First-principles data

W₂Cr₅ (space group C2/m, no. 12) by SevenNet-0 (machine-learned potential) → ΔH_f -0.05 eV atom⁻¹
(101̄0)-oriented MnCoS₂ surface (space group P3̄m1, no. 164), t_film = 5.7 Å by PBEsol → mean density of states in a window of roughly ±0.2 eV centred on E_F 0.700 states/eV per atom, spin polarization near the Fermi level 27.38 %, maximum spin magnetic moment on a single atom 1.739 Bohr magnetons
(100)-oriented C38-type manganese aluminum germanide surface, t_film = 9.6 Å by PBEsol → average nearest-neighbour interatomic distance 2.473 Å, film thickness (nucleus to nucleus) 7.984 Å, minimum nearest-neighbour distance 2.432 Å
SrGa2 (space group P6/mmm) by PBEsol → mean density of states in a window of roughly ±0.4 eV centred on E_F 0.453 states/eV per atom
rock-salt tantalum carbide (space group Fm3̄m, no. 225), neutral Cᵢ, 32-site supercell by PBE → max. displacement of host atoms 0.348 Å
WCr₃O₈ (space group Cmmm, no. 65), neutral V_{Cr} (site 1 of 2), 24-site supercell by PBE → mean density of states in a window of roughly ±0.4 eV centred on E_F 0.271 states/eV per atom, cell spin magnetic moment 10 Bohr magnetons, maximum spin magnetic moment on a single atom 2.269 Bohr magnetons
(100)-oriented t-hafnium oxide surface, t_film = 7.1 Å by HSE03 → ionization energy 6.60 eV
PdAu (space group R3̄m, no. 166), neutral Pd_{Au}, 32-atom cell, Pd-rich growth conditions by PET-OMAD-S (machine-learned potential) → E_f -0.08 eV